compound, space group, system, method, remark, result
amorphous oxide of Ga and Zn in the atomic ratio 1:2, -, "Zn atom (bonded to 5 O; to 4 O without the defect; 3.97 Å from the defect) at an O vacancy (charge 0; the missing O was bonded to 1 Ga and 3 Zn; nearest metals Ga at 1.4 Å, Zn at 1.6 Å, Zn at 2.2 Å, Zn at 2.3 Å and Zn at 3.2 Å)", DFT-r2SCAN, not checked against measurements; a learned potential made the glass; with the core hole its sign may differ, "Zn 1s BE shift (initial state only) vs. mean Zn BE of the defect-free film 0.52 eV; Zn 1s binding energy shift in the initial-state approximation, relative to the same atom without the defect 0.02 eV"
wurtzite AlN, P6_3mc, "Re on the Al site, net spin 0 μB at charge 0 and 1 μB at charge -1, in a metastable form at charge -1", DFT-HSE06, -, generalised configuration coordinate offset ΔQ between the 0 and -1 charge states 1.55 amu^½ Å; largest single-atom relaxation between charge states 0 and -1 0.13 angstrom
hexagonal La2O3, -, "Ge on the La site complexed with Ge on the La site, charge 0, atom: O with 2 Ge at 1.82 to 2.07 Å and 2 La at 2.63 Å, 1.8 Å from the defect", DFT-r2SCAN, -, ground-state partial charge on oxygen from Bader analysis -1.35 e; shift in the QTAIM atomic charge of O from its value in the defect-free crystal 0.02 e
amorphous oxide of Ga and Zn in the atomic ratio 2:1, -, "Ga atom (with a share of the trapped electrons; neighbours O at 1.84, 1.85 and 1.95 Å; nearest metal Ga at 2.43 Å; 1.62 Å from the defect) at an O vacancy (charge 0; the missing O was bonded to 2 Ga and 2 Zn; nearest metals Ga at 1.6 Å, Ga at 1.8 Å, Zn at 2.5 Å, Zn at 2.6 Å and Zn at 2.8 Å)", DFT-r2SCAN, such values missed their lab check; a learned potential made the glass, gallium-71 quadrupolar coupling C_Q -19.1 MHz; EFG asymmetry parameter η 0.56
bare (0001) surface of β-Si3N4 in a reconstructed form, -, "one impact of a neutral 50 eV Ar atom, incident along the normal, on a line that passes 0.67 Å from N 0.5 Å below the top and 1.64 Å from Si 0.9 Å below the top, slab at 0 K, depths below the host's highest atom, negative above it", r²SCAN molecular dynamics, "one trajectory, not a mean", projectile's kinetic energy 0.8 fs into the simulation 50.00 eV; projectile's kinetic energy 5 fs into the simulation 49.76 eV; projectile's kinetic energy 9.2 fs into the simulation 47.80 eV; projectile's kinetic energy 13.6 fs into the simulation 38.72 eV; projectile's kinetic energy 18.7 fs into the simulation 27.93 eV; projectile's kinetic energy 24.7 fs into the simulation 21.07 eV
sinoite (Si2N2O), -, "Co on the Si site, charge -2, spin 3/2, about C1 symmetry, nucleus: N with 2 Si at 1.65 Å and 1 Co at 1.96 Å, 1.96 Å from the atom with the most spin, the lower in isotropic coupling's size of 2 such", DFT-HSE06, "the sign means little, as η is near 1", ¹⁴N NQCC -1.23 MHz; EFG asymmetry parameter η 0.94
"amorphous mixed oxide of indium, gallium and zinc in the atomic proportions 2:1:3", -, "O atom (bonded to 2 In and 2 Zn; 3.31 Å from the defect) at an O vacancy holding one H (charge +1; as H on metal; the missing O was bonded to 2 In and 2 Zn; nearest metals Zn at 2.0 Å, In at 2.1 Å, In at 2.4 Å, Zn at 2.5 Å and Zn at 3.5 Å)", DFT-r2SCAN, such values missed their lab check; a learned potential made the glass, electric quadrupole coupling constant C_Q of the O-17 nucleus 3.32 MHz; EFG asymmetry parameter η 0.57
isolated slab with 10 metal-atom layers built from bulk ferroelectric Pca21 HfO2 in the (111) orientation, -, "polar axis c, bare", r²SCAN+rVV10, not checked against measurements, "polar displacement at the film centre normalised to bulk, projected on the bulk polarisation direction 75 %; absolute in-plane polar displacement of the cations with respect to the anions at mid-film 0.219 angstrom; out-of-plane cation displacement relative to the anions at the slab centre (towards the positive face) 0.063 angstrom"
sapphire (Al2O3), -, "Mn on the Al site, charge 0, spin 2, about C1 symmetry, nucleus: O with 3 Al at 1.83 to 1.95 Å and 1 Mn at 1.97 Å, 1.97 Å from the atom with the most spin", DFT-HSE06, -, integrated p spin density inside the atomic PAW sphere 0.044 electrons
W2C, P-31m, Ir on the W site, optB86b-vdW on r²SCAN geometries, not checked against measurements, heat of solution of iridium (references: bulk Ir and bulk W) 1.18 eV
zincblende GaAs, F-43m, "antisite Ga on the As sublattice complexed with Be on the Ga site, charge -1, atom: Ga with 3 Ga at 2.38 Å, part of the defect", DFT-r2SCAN, -, ground-state partial charge on gallium from Bader analysis 0.06 e; shift in the QTAIM atomic charge of Ga from its value in the defect-free crystal -0.61 e
"Si/Sn co-substituted Pca2₁ HfO2 (Si on 3.12% of cation sites, Sn on 3.12% of cation sites)", -, "stress-free, one quasi-random Hf30SiSnO64 cell, uniform polarization reversal with oxygen crossing the cation planes, through Pbcm", DFT (LDA), not checked against measurements, "polarization switching barrier 168.8 meV per formula unit; energy of the switched state referenced to the as-built state, dopants staying on the same sites 1.6 meV per formula unit; switched charge density along c divided by two (Ps) 73.0 μC cm⁻²"
bare Si(001)-2×1 surface, -, "reaction Ge2H6(g) → Ge2H5* + H* (dissociative adsorption) at neighbouring atoms of two dimers in one row (bare Ge and bare Ge), 2.36 nm² cell", transition-state theory on HSE06-D3(BJ)//r²SCAN+rVV10, r2SCAN+rVV10 missed its lab check on barriers, log10(k/s⁻¹) from the adsorbed state at 400 °C 7.9; log10(k/s⁻¹) from the adsorbed state at 600 °C 8.6
AlSb, F-43m, "Sb-site C at the 30° Al-core Shockley partial, Burgers vector 1/6⟨112⟩, line along ⟨110⟩, glide plane (111), core structure: glide set, with its core atoms paired along the line, one defect per 17.5 Å of line", HSE06 on r²SCAN geometries, "the same calculation in r2SCAN missed its lab check in Si; includes the potential of a charged line, which depends on the cell", "Eb to the dislocation (q = -1, Eb > 0 attractive) 0.32 eV"
"loss of one H atom from adsorbed CH2C to the surface, forming CHC* and H*, on Al-terminated Ni2Al3(10-11)", -, -, optB88-vdW//rev-vdW-DF2, the same calculation in rev-vdW-DF2 missed its lab check, activation energy from the adsorbed reactant 1.55 eV
a C vacancy with 2 N in place of 2 Si beside it near the interface of SiO2 on the polar faces of 4H-SiC, -, "3.8 Å into the 4H-SiC from interface 1, the Si face, (0001), of 4H-SiC against SiO2", DFT-HSE06, one site in one model; this method missed its lab check, "A_iso(C-13) at the site of maximum spin density, q = +3 150.3 MHz"
gas-phase dissociative ionization e⁻ + MnCp(CO)(NCMe) → Mn(CO)(NCMe) + Cp⁺ + 2 e⁻, -, NCMe: acetonitrile, ωB97M-V//ωB97X-D3(BJ), not checked against measurements; a ground state's spin is unsure; spin-contaminated, thermochemical threshold Eth(0 K) 11.38 eV
neutral Si–O bond hydrolysis in Si(OH)2F–OSiH3 (SiO2 cluster model) in water, -, "no further explicit waters, etchant at 1 mol/L, associative path", DLPNO-CCSD(T)/CBS//B3LYP-D4 plus ωB97M-V/SMD solvation, this method missed its lab check, "reactant-complex free energy at 25 °C, referenced to the free reactants 6.8 kJ/mol; G(TS1) − G(separated reactants) for Si–O formation at 25 °C 44.7 kJ/mol; Gibbs free energy of the intermediate (adduct) relative to the separated reactants at 25 °C 43.5 kJ/mol; free-energy change from the separated reactants to the second transition state (Si–O bond scission accompanied by hydrogen transfer) at 25 °C 135.9 kJ/mol; product-complex free energy at 25 °C, referenced to the free reactants 28.4 kJ/mol"
one In atom on free-standing monolayer graphene with a single C vacancy at 2% biaxial stretching, -, -, RPBE on r²SCAN+rVV10 geometries, the same calculation in r2SCAN+rVV10 missed its lab check, "depth of the deepest binding site below the free-atom energy (positive if bound) 2.13 eV; saddle-point energy for permeation relative to the free atom 1.22 eV; ΔE at the most stable site, relative to an adatom on the defect-free sheet -1.57 eV; ETS for penetration vs. adatom on the pristine sheet 1.77 eV"
α-quartz SiO2, P3_221, "Hf on the Si site complexed with C on the Si site, charge +1, spin 1/2, about C1 symmetry, nucleus: O with 1 Si at 1.68 Å, with the most spin", DFT-HSE06, -, integrated p spin density inside the atomic PAW sphere 0.713 electrons
NiSi, Pnma, "Ir randomly substituted for Ni, 12.0 per 100 lattice sites, or 24% of the Ni sites, atoms at rest, averaged over directions", PBEsol + Kubo-Greenwood, "over 15% unsure, as the sampled cells differ", residual resistivity ρ0 77.8 μΩ·cm; specific residual resistivity of the defects ρ0/c 6.5 μΩ cm per % of sites
"Hf0.5Zr0.5O2 with the monoclinic P21/c structure, Ho acceptors on 12.5% of the cation sublattice, O-site vacancies (3.12%) providing charge compensation", -, "stress-free, one quasi-random Hf14Zr14Ho4O62 cell", DFT-PBEsol, not checked against measurements, "pseudocubic lattice parameter, shortest axis 5.159 angstrom; bpc (apc ≤ bpc ≤ cpc) 5.210 angstrom; maximum pseudocubic lattice parameter 5.311 angstrom"
LiF, Fm-3m, "cleavage along the (210) plane, cut between atomic planes 0.89 Å apart, with Li and F outermost on both sides", DFT-r2SCAN, on a k-mesh that may miss the band edges, computed band gap at a rigid opening of 1.05 Å 8.06 eV; computed band gap at a rigid opening of 1.4 Å 7.47 eV; computed band gap at a rigid opening of 1.9 Å 6.93 eV; computed band gap at a rigid opening of 2.6 Å 6.57 eV; computed band gap at a rigid opening of 3.6 Å 6.50 eV
amorphous oxide of In and Zn in the atomic ratio 1:5, -, "H atom (of a hydroxyl; nearest O at 1.022 and 1.56 Å; its O has Zn at 1.99 Å (which has 4 O), Zn at 2.07 Å (4 O), In at 2.17 Å (5 O)) at interstitial H (charge +1; as a hydroxyl; nearest metals Zn at 2.4 Å, Zn at 2.5 Å, Zn at 2.5 Å, Zn at 2.6 Å and In at 2.7 Å)", LAK on r²SCAN geometries, "such values missed their lab check, which had only other elements; a learned potential made the glass", ²H NMR quadrupolar coupling parameter C_Q 0.143 MHz; EFG asymmetry parameter η 0.05
S at the coincidence interface of Ru(0001) with Ti(0001), -, "one solute atom per 1.01 nm², matched at 16:13 surface cells, rotated by 13.9°, Ti strained by 2.2% and 2.2%", DFT-r2SCAN, "not checked against measurements; an idealized interface, with no sites tried inside the Ti", "minimum segregation energy over all sites, relative to a substitutional site in bulk Ru (negative if bound) -2.90 eV"
[Ga(C3H4N2)2(H2O)4]³⁺(aq) ⇌ [Ga(C3H4N2)2(OH)(H2O)3]²⁺(aq) + H⁺(aq), -, "ligand, in any protonation state: imidazole", PBE0-D3(BJ)/SMD//B3LYP-D4 with 12 explicit outer waters, the same calculation in ωB97M-V/SMD missed its lab check; the method's mean absolute error on like measurements is 2.2 log units, acid ionization constant (pK_a) at 25 °C 2.3
HfSiO4, I41/amd, "P on Si's site next to P on Si's site, charge -1, spin 1/2, about C1 symmetry, nucleus: P with 3 O at 1.55 to 1.58 Å and 1 P at 2.23 Å, part of the defect, 2.23 Å from the atom with the most spin", DD-PBE0 on HSE06 geometries, this charge is never the stable one, ∫(ρ↑ − ρ↓) dV over the atom's Voronoi cell 0.069 electrons
the gas-phase ligand exchange Cu(dmap)2 + SiH2Cl2 → CuH(dmap) + SiHCl2OCH(CH2N(CH3)2)(CH3), -, dmap: 1-dimethylamino-2-propoxide, ωB97X-D3(BJ), -, length of the reacting Cu–O bond in the first reactant 1.88 angstrom; Cu–O Mayer bond order in the first reactant (reacting bond) 1.17; Cu Hirshfeld charge (first reactant) 0.57 e; d(Si–H) of the reacting bond in the second reactant 1.47 angstrom; MBO of the reacting Si–H bond in reactant 2 0.94; Hirshfeld atomic charge q(Si) in the second reactant 0.35 e
the gas-phase ligand exchange SiBr4 + SiH2I2 → SiBr3I + SiH2BrI, -, -, PW6B95-D3(BJ)//ωB97X-D3(BJ), not checked against measurements, singlet TS enthalpy relative to isolated reactants (T = 298 K) 156.5 kJ/mol
the aqueous cleavage of the Si-N bond of Si(OPO(OH)2)(OH)2-NHSiH3 (a cluster model of nitride in phosphoric acid) by H3PO4 with H3O⁺, -, "3 further explicit waters, etchant at 1 mol/L, its parts already together, associative path", LC-ωPBE-D3(BJ)/SMD//B3LYP-D4, this method missed its lab check; ωB97M-V's Si-N barriers are far below those from measured etch rates, "overall free-energy barrier ΔG‡ (25 °C, largest climb from the reactants or any earlier minimum) 31.2 kJ/mol; log₁₀(k_TST/s⁻¹) per bond (25 °C, [preassociated etchant] = 1 M) 7.3"
"ZnO(10-10)-supported Nb_4 (clean surface, wurtzite phase)", -, "lowest form found, unreacted with the surface", DFT-PBEsol, the same calculation in r2SCAN+rVV10 missed its lab check; rests on an intact structure that is metastable against reacting with the surface; the flat form isn't level, "per-atom dissociation energy of the supported cluster into isolated adatoms 1.70 eV; reaction energy for cluster(N) → cluster(N−1) + isolated adatom, all adsorbed 1.39 eV; E_form per atom (vs. bulk metal) 2.08 eV"
amorphous oxide of Ga and Zn in the atomic ratio 5:1, -, "O atom (bonded to 2 Ga and 1 Zn at 1.86 to 1.94 Å), defect-free, quenched sample 3", DFT-r2SCAN, such values missed their lab check; a learned potential made the glass, electric quadrupole coupling constant C_Q of the O-17 nucleus 4.37 MHz; EFG asymmetry parameter η 0.32